{"formula": "Y7LuC3N", "sg": "R3m", "case": "at 3 GPa", "xc": "GGA-PBEsol", "density of states within about 0.4 eV of the Fermi level [states/eV per atom]": 0.786}
{"formula": "Sr2Ni2SnSi3", "sg": "Cm", "xc": "optB86b-vdW", "density of states within about 0.4 eV of the Fermi level [states/eV per atom]": 0.458}
{"formula": "FePd8", "sg": "I4/mmm", "case": "spins alternating (101) planes", "xc": "r²SCAN", "density of states within about 0.4 eV of the Fermi level [states/eV per atom]": 1.081, "largest spin moment on one atom [μB]": 3.605, "energy relative to the ferromagnetic start [meV per Fe atom]": 186.6}
{"formula": "LiZrCoSi", "sg": "P4/nmm", "xc": "GGA-PBEsol", "density of states within about 0.4 eV of the Fermi level [states/eV per atom]": 0.485, "spin polarisation near the Fermi level [%]": -26.48, "largest spin moment on one atom [μB]": 0.631, "energy relative to the F-43m order [meV/atom]": 240.4}
{"formula": "CrBiS2", "sg": "R-3m", "xc": "optPBE-vdW", "density of states within about 0.4 eV of the Fermi level [states/eV per atom]": 0.199, "largest spin moment on one atom [μB]": 2.829}
{"formula": "Mg5Zn", "sg": "Pmma", "xc": "HSE12s", "density of states within about 0.4 eV of the Fermi level [states/eV per atom]": 0.333}
{"formula": "CrGaBr2F", "sg": "P4/mmm", "case": "spins alternating (001) planes", "xc": "GGA-PBEsol", "density of states within about 0.4 eV of the Fermi level [states/eV per atom]": 0.152, "largest spin moment on one atom [μB]": 3.572, "energy relative to the ferromagnetic start [meV per Cr atom]": -37.17}
{"formula": "VAgCd2", "sg": "P4/mmm", "case": "on the lattice of VCuCd2", "xc": "r²SCAN", "density of states within about 0.4 eV of the Fermi level [states/eV per atom]": 0.448, "largest spin moment on one atom [μB]": 2.766}
{"formula": "HfTaTeSSe2", "sg": "Pm", "case": "+2.4% biaxial strain in the (001) plane", "xc": "HSE06", "density of states within about 0.4 eV of the Fermi level [states/eV per atom]": 0.392}
{"formula": "Y6Bi5S", "sg": "C2/m", "xc": "r²SCAN", "density of states within about 0.4 eV of the Fermi level [states/eV per atom]": 0.224}
{"formula": "Ti3TaSe8", "sg": "P-3m1", "case": "on the lattice of Hf3TaSe8", "xc": "r2SCAN+rVV10", "density of states within about 0.4 eV of the Fermi level [states/eV per atom]": 0.459}
{"formula": "RuCoNi2Si8", "sg": "R-3m", "case": "at 9 GPa", "xc": "r2SCAN+rVV10+SOC", "density of states within about 0.4 eV of the Fermi level [states/eV per atom]": 0.228}
{"formula": "FeCoNi6B4", "sg": "Amm2", "xc": "r²SCAN", "density of states within about 0.4 eV of the Fermi level [states/eV per atom]": 0.647, "spin polarisation near the Fermi level [%]": -34.09, "largest spin moment on one atom [μB]": 2.728}
{"formula": "ZrCr6Ge6", "sg": "P6/mmm", "case": "-1.5% uniaxial strain along [0001]", "xc": "r²SCAN", "density of states within about 0.4 eV of the Fermi level [states/eV per atom]": 0.744, "energy relative to the unstrained cell [meV/atom]": 3.927, "uniaxial stress, positive in tension [GPa]": -6.094}
{"formula": "Cd6SSe4Te", "sg": "Cm", "case": "at 4.5 GPa", "xc": "r²SCAN", "density of states within about 0.4 eV of the Fermi level [states/eV per atom]": 0.143}
{"formula": "NbW3Ni4Ge4", "sg": "Pm", "case": "-0.75% biaxial strain in the (001) plane", "xc": "HSE03+SOC", "density of states within about 0.4 eV of the Fermi level [states/eV per atom]": 0.327}
{"formula": "Mn13Fe3", "sg": "Amm2", "case": "+1.2% biaxial strain in the (100) plane", "xc": "r²SCAN", "remark": "doubtful: it relaxed to a cell whose proportions differ from the given one's by over 8%", "density of states within about 0.4 eV of the Fermi level [states/eV per atom]": 0.722, "spin polarisation near the Fermi level [%]": -54.45, "largest spin moment on one atom [μB]": 3.794, "energy relative to the unstrained cell [meV/atom]": 4.931, "mean in-plane stress, positive in tension [GPa]": -2.466}
{"formula": "Ti8Co7Ir", "sg": "I4/mmm", "xc": "r²SCAN", "density of states within about 0.4 eV of the Fermi level [states/eV per atom]": 0.653, "spin polarisation near the Fermi level [%]": 65.31, "largest spin moment on one atom [μB]": 1.492}
{"formula": "In4HgTe3", "sg": "P2/c", "xc": "SG4", "density of states within about 0.4 eV of the Fermi level [states/eV per atom]": 0.372}
{"formula": "Au2Cu7Sn3", "sg": "P3m1", "xc": "GGA-PBEsol", "density of states within about 0.4 eV of the Fermi level [states/eV per atom]": 0.337}
{"formula": "Fe2Co2Pd4As3P", "sg": "Fmm2", "case": "+1.2% shear strain between [010] and [001]", "xc": "BEEF-vdW", "density of states within about 0.4 eV of the Fermi level [states/eV per atom]": 0.825}
{"formula": "Hf6Zn4InPb", "sg": "I4/mmm", "case": "+3% biaxial strain in the (001) plane", "xc": "r2SCAN+rVV10+SOC", "density of states within about 0.4 eV of the Fermi level [states/eV per atom]": 0.692}
{"formula": "Sc5Ge3", "sg": "P63/mcm", "case": "+3% biaxial strain in the (0001) plane", "xc": "GGA-PBEsol", "remark": "doubtful: the average over energy may be far from the value at the Fermi level itself, and can even change the other way", "density of states within about 0.4 eV of the Fermi level [states/eV per atom]": 0.761}
{"formula": "Co3Ni8", "sg": "C2/m", "xc": "optB88-vdW", "density of states within about 0.4 eV of the Fermi level [states/eV per atom]": 1.292, "spin polarisation near the Fermi level [%]": -65.84, "largest spin moment on one atom [μB]": 1.653}
{"formula": "InSbTe4", "sg": "P-1", "xc": "PBEsol+D3(BJ)", "density of states within about 0.4 eV of the Fermi level [states/eV per atom]": 0.573}
{"formula": "Mg2AgO6I", "sg": "R3", "case": "R3 order with 62% unlike pairs", "xc": "r²SCAN", "density of states within about 0.4 eV of the Fermi level [states/eV per atom]": 0.215, "energy relative to the R3 order with 100% unlike pairs [meV/atom]": 109.7}
{"formula": "K7CuO4", "sg": "Imm2", "xc": "LDA", "density of states within about 0.4 eV of the Fermi level [states/eV per atom]": 0.404}
{"formula": "ordered Rh5Sn0.5Ge2.5", "sg": "Pm", "case": "+1.5% biaxial strain in the (001) plane", "xc": "r²SCAN", "density of states within about 0.4 eV of the Fermi level [states/eV per atom]": 0.524, "energy relative to the unstrained cell [meV/atom]": 4.937, "mean in-plane stress, positive in tension [GPa]": 3.555}
{"formula": "InYSe2", "sg": "Cmme", "xc": "GGA-PBEsol", "density of states within about 0.4 eV of the Fermi level [states/eV per atom]": 0.243}
{"formula": "TiW2Mo4Al", "sg": "R3m", "case": "R3m order with 75% unlike pairs", "xc": "rMS-RPBEl", "density of states within about 0.4 eV of the Fermi level [states/eV per atom]": 0.826}
{"formula": "AlGaNAs", "sg": "Pmm2", "xc": "r²SCAN", "density of states within about 0.4 eV of the Fermi level [states/eV per atom]": 0.110}
{"formula": "Hf3ZrC2S2", "sg": "P-6m2", "case": "P-6m2 order with 20% unlike pairs", "xc": "GGA-PBEsol", "density of states within about 0.4 eV of the Fermi level [states/eV per atom]": 0.199, "energy relative to the P3m1 order [meV/atom]": -0.035}